With PBEsol ΔSCF on r2SCAN+rVV10 geometries, we obtain for a C atom (bonded to 3 F and C; C-F 1.34 Å, C-C 1.53 Å) of intact adsorbed hexafluoroacetylacetone (enol) on bare Pt(111) slab (adsorbed at a surface density of 0.94 × 10¹⁴ per cm²) (remark: its lab check passed, but had no case like this) a core-level C 1s binding energy (from the Fermi level, calibrated to one measured line) of 291.15 eV.
Calculations on Pt on Si's site next to Se on Si's site in diamond cubic Si (space group Fd-3m) (in its lowest form at each charge) with DFT (r2SCAN) (remark: the spin is unsure) yield a transition level above valence band (+1/0) of 0.53 eV, a pressure coefficient of the transition level's height above the valence band (+1/0) of -3 meV/GPa and a pressure coefficient of the transition level's depth below the conduction band (+1/0) of -14 meV/GPa.
With transition-state theory on r2SCAN+rVV10, we obtain for the ligand transfer F* + Si(CH3)4 → CH3* + SiF(CH3)3, which hands CH3 to a top Zr atom (originally bonded to 6 F) on amorphous ZrF4 (1.39 nm² cell) (remark: this method missed its lab check on barriers; one site of one small amorphous model) a log10 of the rate constant of crossing the barrier in s⁻¹ (from the adsorbed state, 150 °C) of -6.8, a log10 of the rate constant of crossing the barrier in s⁻¹ (from the adsorbed state, 250 °C) of -3.3 and a log10 of the rate constant of crossing the barrier in s⁻¹ (from the adsorbed state, 350 °C) of -0.9.
Calculations on a freestanding 1.31-nm-thick (0001)-oriented thin film of TaSi2 (space group P6222) (at 300 K, for charge transport in the [10-10] direction in a slab of 6 atomic planes) with DFT (r2SCAN) (remark: not checked against measurements) yield a ballistic conductance per width (Fermi level shifted by -0.2 eV) of 9.54 G₀/nm, a ballistic conductance per width (Fermi level shifted by -0.1 eV) of 9.07 G₀/nm, a ballistic conductance per width (Fermi level shifted by +0.1 eV) of 9.07 G₀/nm and a ballistic conductance per width (Fermi level shifted by +0.2 eV) of 8.77 G₀/nm.
With PBE0-D3(BJ)//ωB97X-D3(BJ), we obtain for the gas-phase ligand exchange MoCp2Cl2 + AlCl3 → MoCpCl3 + AlCpCl2 (remark: not checked against measurements) a reaction enthalpy at 298 K of 88.1 kJ/mol.
With HSE06 on r2SCAN geometries, we obtain for a Zn atom (bonded to 4 O at 1.85 to 2.08 Å) in amorphous gallium-zinc oxide (1:2 Ga:Zn) (defect-free quenched configuration #3) (remark: such values missed their lab check; a learned potential made the glass; the sign means little, as η is near 1) a quadrupole coupling C_Q of ⁶⁷Zn of 27.0 MHz.
With HISS, we obtain for the F_O defect in a-In-Zn-O (In/Zn = 1/2) (O site, originally CN = 4 with r(Zn–O) = 1.96, 2.03 Å and r(In–O) = 2.06, 2.46 Å) (remark: a learned potential made the glass; not checked against measurements; one site in one model) a Fermi level, counted upwards from the conduction band minimum, at which the ion takes two electrons and parts into a neutral O vacancy and a distant ion (charge +1) of 0.50 eV.
Calculations on a layer of atomic F on the Rh(111) surface (5.3 F atoms/nm²) with RPBE on rescaled rev-vdW-DF2 geometries (remark: the same calculation in rev-vdW-DF2 missed its lab check on pure metals) yield a mean adsorption energy per F atom (F taken from gaseous HF minus ½ H2, negative if exothermic) of 0.38 eV.
With rev-vdW-DF2 + harmonic transition-state theory, we obtain for in-diffusion of O at Si/Ti-terminated C54-TiSi2(131) (a < b < c setting, O coverage 1.4 nm⁻², inward, lowest-energy surface site → lowest-energy site ≤ 2.15 Å deep) (remark: not checked against measurements) a log10 of the rate constant in s⁻¹ (200 °C) of -10.3, a log10 of the rate constant in s⁻¹ (300 °C) of -6.2 and a log10 of the rate constant in s⁻¹ (400 °C) of -3.4.
With DFT (r2SCAN), we obtain for grain-boundary diffusion of B along the (20-21)[1-210] symmetric tilt boundary of hcp Ru (remark: this method missed its lab check) a migration barrier of the interstitial B (along [1-210]) of 0.98 eV and a migration barrier of the interstitial B (along [10-1-4]) of 3.32 eV.
Calculations on CO adsorbed on Si-terminated NiSi2(111) precovered with 15.6 Si per nm² (1.15 nm² cell) with optB88-vdW//rev-vdW-DF2 (remark: the same calculation in rev-vdW-DF2 missed its lab check on clean surfaces) yield an adsorption energy (negative if bound) of -0.14 eV.
Calculations on a surface Si atom (bonded to 3 N, and to F of the adsorbate; 0.2 Å below the adsorbate-free surface's top heavy atom; one of 3 alike) beside reacted ClF3 (split into Cl (on N) and 3 × F (on Si)) on pristine (0001) facet of β-phase Si3N4 (adsorbed at a surface density of 0.67 × 10¹⁴ per cm²) with r2SCAN on r2SCAN+rVV10 geometries (remark: the surface is metastable, as it has a lower form; other products may be lower) yield a Bader charge of Si (ground state) of 3.12 e, a Bader charge of Si (with the core hole, counting its charge) of 3.14 e and a range of the initial-state Si 2p3/2 shifts over the like atoms (highest less lowest) of 0.29 eV.
Calculations on gaseous BCl2(NC4H8) (name: dichloro(pyrrolidino)borane) with r2SCAN-D4//ωB97X-D3(BJ) (remark: this method's mean absolute error is over its lab check's limit) yield a vertical ionization energy of 8.92 eV.
Calculations on the reaction MoH2Cp2* → MoH2(cyclo[CCHCHCHCH])(Cp)* + H* on Si-terminated tetragonal MoSi2(112) precovered with 4.8 I per nm² (surface cell area 1.65 nm²) with RPBE//rev-vdW-DF2 (remark: the surface itself rearranges; the layer rearranges into a higher form than its reference, and a lower one may exist) yield an energy of the transition state less that on the clean surface, both relative to the gas of 1.57 eV.
With transition-state theory on r2SCAN+rVV10, we obtain for the reaction O-SbCl2* + Sb(SiMe3)3 → O-SbCl(Sb(SiMe3)2)* + SiMe3Cl (ligand swap with a co-reactant; following O-H* + SbCl3 → O-SbCl2* + HCl; the grafted Sb is bonded to one O of the surface) on low-cristobalite SiO2(101) with 4.9 single silanol groups per square nanometre (1.63 nm² surface cell) (remark: not checked against measurements) a log10 of the rate constant of crossing the barrier in s⁻¹ (from the adsorbed state, 100 °C) of 0.2, a log10 of the rate constant of crossing the barrier in s⁻¹ (from the adsorbed state, 200 °C) of 2.8, a log10 of the rate constant of crossing the barrier in s⁻¹ (from the adsorbed state, 300 °C) of 4.5 and a log10 of the rate constant of crossing the barrier in s⁻¹ (from the adsorbed state, 400 °C) of 5.7.
With HSE06 on r2SCAN geometries, we obtain for an O atom (bonded to 1 Ga and 2 Zn; 3.39 Å from the defect) at an O vacancy (charge +2; the missing O was bonded to 1 In and 2 Ga; nearest metals Ga at 2.0 Å, In at 2.4 Å, Ga at 3.0 Å, Ga at 3.1 Å and Ga at 3.2 Å) in amorphous In-Ga-Zn oxide (In:Ga:Zn = 1:2:1) (remark: such values missed their lab check; a learned potential made the glass; the sign means little, as η is near 1) a quadrupole coupling C_Q of ¹⁷O of 5.10 MHz.
Calculations on the bound Cl–vacancy pair, with the vacancy on the Al site, in AlV2C (space group P63/mmc) (chlorine with 3 V in its first coordination shell) with r2SCAN+rVV10 on rescaled r2SCAN geometries (remark: not checked against measurements) yield a binding energy of interstitial Cl to the vacancy (positive if they attract, without zero-point energy) of 3.84 eV and a binding energy of interstitial Cl to the vacancy (positive if they attract, with zero-point energy from r2SCAN) of 3.85 eV.
With CCSD(T)//ωB97X-D3(BJ), we obtain for the gas-phase ligand exchange ZrF4 + BCl3 → ZrClF3 + BCl2F (remark: not checked against measurements; its basis overbinds saddles with such heavy atoms, so the barrier is probably too low) a transition-state enthalpy at 298 K (relative to the separated reactants, singlet path, step 2 of 2) of -41.9 kJ/mol.
With rev-vdW-DF2, we obtain for solid Os3(CO)9Se2 (molecular crystal, space group P-1, 2 formula units per primitive cell) (remark: this method missed its lab check on differences between like compounds; this functional's sublimation energies depend on the pseudopotentials) a static sublimation energy (no vibrations) of 118.7 kJ/mol, a sublimation enthalpy at 298 K of 114.3 kJ/mol, an energy to separate the crystal into unrelaxed molecules of 123.0 kJ/mol and an energy change of a free molecule on relaxing from its shape in the crystal of -4.3 kJ/mol.
Calculations on an ordered monolayer of the thiol C10H5F17S (R-SH → RS* + H*, R = 1H,1H,2H,2H-perfluorodecyl, H* on a surface anion) on bare GaN(10-10) (2.03 molecules per nm², 1 per cell) with rev-vdW-DF2 (remark: this kind of calculation missed its lab check; such tilts were far too large) yield a tilt of the tails from the surface normal of 63 degrees.
With B3LYP-D4/C-PCM, we obtain for the intermediate in the aqueous cleavage of the Ge-Si bond of GeH3-SiH3 (a cluster model of SiGe) by OH⁻ with N(CH3)4⁺ (3 further explicit waters, etchant at 1 mol/L, its parts already together, direct path with no adduct; at this point: with the bond broken and a new group on the center) a Ge-Si distance (bond to the leaving group) of 4.338 Å, a Ge-O distance (new bond) of 1.827 Å and an angle between the new bond and the bond to the leaving group of 44 degrees.
Calculations on a substitutional Mn impurity at the Al site (MnAl) in α-Al2O3 (spin magnetic moments of 3 and 4 μB in charge states +1 and 0, respectively) with HISS (remark: a lower electronic state was found; such values missed their lab check) yield a vertical emission energy if radiative (electron capture at charge +1) of 4.95 eV, a vertical photoionization energy (electron release from charge 0) of 8.07 eV, a vertical emission energy if radiative (hole capture at charge 0) of 1.37 eV and a vertical photoionization energy (hole release from charge +1) of 4.50 eV.
Calculations on N on the O sublattice at the (-111) twin boundary of monoclinic HfO2 (substitution for O, distance to boundary plane 0.3 Å, q = -1, one solute atom every 1.32 nm²) with DFT (r2SCAN) (remark: not checked against measurements; no finite-size charge correction; the two grains differ in potential) yield a segregation energy from a substitutional site in bulk HfO2 (negative if bound) of -0.14 eV.
With HISS, we obtain for a substitutional Co impurity at the Ti site (CoTi) in antiferrodistortive TiSrO3 (total magnetic moment 3 μB for q = 0 and 4 μB for q = -1, metastable configuration at q = 0) (remark: depends on the cell's size; may include a distortion of the host itself; such barriers missed their lab check, and real ones can be far lower) a classical capture barrier from the configuration-coordinate curves (electron capture at charge 0) of 0.81 eV.
With LDA on r2SCAN+rVV10 geometries, we obtain for a short-circuited Ru(0001)/Hf0.5Zr0.5O2(111)/Ru(0001) capacitor with a polar Pca2_1 film (6 cation planes thick, ordered alloy, hcp Ru strained to fit the film, abrupt single-domain model, polarization counted from cubic fluorite, with In in place of all the outermost cations and 1/2 O removed for each outermost cation at its top interface, polarized away from the top interface) (remark: not checked against measurements) a shift of the top interface's electron barrier from the stoichiometric interface's of 0.83 eV.
With r2SCAN+rVV10 with spin–orbit coupling, we obtain for Pb on Sn's site in free-standing monolayer 1T-SnSe2 (remark: such values missed their lab check) a transition level above valence band (0/-1) of 1.02 eV, a transition level below conduction band (0/-1) of 0.05 eV, a transition level relative to the vacuum level (0/-1) of -5.27 eV, a transition level above valence band (-1/-2) of 1.58 eV, a transition level below conduction band (-1/-2) of -0.50 eV and a transition level relative to the vacuum level (-1/-2) of -4.72 eV.
Calculations on an O atom (bonded to 2 In and 2 Zn at 1.97 to 2.27 Å) in amorphous indium-zinc oxide (1:1 In:Zn) (defect-free quenched configuration #5) with HSE06 on r2SCAN geometries (remark: such values missed their lab check; a learned potential made the glass) yield a quadrupole coupling C_Q of ¹⁷O of 2.46 MHz.
Calculations on a vacancy of Sc next to interstitial H in cubic Sc2O3 (space group Ia-3) (charge 0, C1 symmetry, local vibrational mode: the highest of 4, mainly a stretch of O-H) with PBEsol at r2SCAN's lattice (remark: rough, as the stretch pulls hard on its neighbours) yield a harmonic wavenumber of 3223 cm-1.
Calculations on the removal of one surface atom as AsCl3(g) on initially unpassivated In0.5Ga0.5As(110) with chlorine adsorbed to an areal density of 12.3 atoms/nm² (1.46 nm² surface cell) with r2SCAN+rVV10 (remark: not checked against measurements; a rebuilt layer, which a real surface needn't reach; an upper bound; the alloy is an ordered stand-in) yield a removal energy (at the easiest site found, with any ligands taken from the surface) of 2.93 eV.
Calculations on single-layer SnS2 stacked on polar single-layer CuBiP2S6 (√3×√3-on-1×1 heterostructure, rotation angle θ = 30°, misfit strain in the polar layer, which is polarized away from the SnS2 on its Cu-free side) with r2SCAN+rVV10 (remark: not checked against measurements) yield a valence band maximum relative to the vacuum above (at 0.47 of the way from Γ to M in the supercell's folded zone) of -6.438 eV, a share of the valence band maximum on layer 1 from the bottom of 98 %, a share of the valence band maximum on layer 2 from the bottom of 2 %, a conduction band minimum relative to the vacuum above (at M in the supercell's folded zone) of -5.157 eV, a share of the conduction band minimum on layer 1 from the bottom of 3 % and a share of the conduction band minimum on layer 2 from the bottom of 97 %.
With PBEsol ΔSCF on r2SCAN+rVV10 geometries, we obtain for a Hf atom (bonded to 4 N, and to 2 N of the surface) of intact adsorbed Hf(NMe2)4 on bare AlN (10-10) substrate (adsorbed at a surface density of 0.59 × 10¹⁴ per cm²) (remark: not checked against measurements; partly dissociated, with a bond stretched by over 18%; less sure for a transition metal in a compound) a core-level Hf 4f7/2 binding-energy shift (relative to Hf bonded to 4 N in gaseous Hf(NMe2)4) of 1.25 eV.
With all-electron r2SCAN ΔSCF on r2SCAN+rVV10 geometries, we obtain for a Ta atom (bonded to 5 F) of gaseous tantalum pentafluoride (TaF5) (single molecule in vacuum) (remark: its lab check passed, but lacked some of these elements; less sure for a transition metal in a compound) a core-level Ta 4f7/2 binding-energy shift (relative to Ta bonded to 5 Cl in gaseous TaCl5) of 1.85 eV.